Computed values

Sn2Ir2Ca (P4/nmm), neutral Ir-on-Sn antisite (4-fold site), 30-atom cell, chemical potentials of the pure elements by PBEsol -> E_form 1.49 eV
molybdenum diphosphide (Cmc21), Mo-site Ni, 1 out of 12 by PBEsol -> substitution energy 2.11 eV
D022 vanadium trialuminide, Al-site Mn (site 1 of 2), 6.67% Mn-doped by HSE06 (remark: doubtful: the average over energy may be far from the value at the Fermi level itself, and can even change the other way) -> N(E) within ~0.4 eV of EF 0.168 states/eV per atom
VIn2ZnO6 (P1), neutral In vacancy (site 1 of 2), 30-site supercell by PBEsol -> calculated maximum gap around the Fermi energy 1.774 eV, calculated E_LUMO − E_HOMO 1.774 eV
HZn2BO4 (P21), Zn-site Cu (site 2 of 2), 1 out of 8 by r2SCAN -> substitution energy 2.38 eV
AlCo4 (C2/m) by EAM (force field) -> volume per atom 12.0 A^3/atom
MoSi2-type Al2Os, (001)-oriented surface, film thickness 12.4 Å by r2SCAN -> work function Φ 3.10 eV
Pt5NiGeSi2 (I-4m2), (100) surface, 7.8 Å film by HISS (remark: doubtful) -> N(E) within ~0.2 eV of EF 0.281 states/eV per atom
Ba3SiCl2 (Immm), neutral Si vacancy, 30-atom cell, from the pure elements by BEEF-vdW (remark: doubtful: it includes the strain energy of another functional's geometry) -> E_form 1.39 eV
SnGe5Si8 (Cm), neutral Si vacancy (site 5 of 8), 28-atom cell, chemical potentials of the pure elements by HSE06 (remark: doubtful: it includes the strain energy of another functional's geometry) -> E_form 2.18 eV
Fe3Cr3GeAs2 (P-62m), (10-10)-oriented surface, film thickness 20.4 Å by PBEsol -> calculated energy band gap 0.00 eV
TiZrCu6Li2Te8 (F-43m) by HSE06 -> optical absorption threshold at 10 per micron 2.419 eV, reflectance (589 nm) 29.66 %, refractive index at 589 nm 3.392, extinction coefficient at 589 nm 0.007, refractive index at 193 nm 1.943, extinction coefficient at 193 nm 1.568